formula  case  method  average length of the stretching bonds [Å]
low-cristobalite SiO₂(101) (single-silanol coverage: 4.9 nm⁻²)  band of the symmetric Mo-Cl stretch of Cl bonded to Mo (one mode per cell) at the reacting site before the step O-MoCl4* + H2S → O-MoCl3(SH)* + HCl (earlier: MoCl5 binds at O-H and loses Cl as HCl), 1.6 nm² cell  GGA-PBEsol  2.244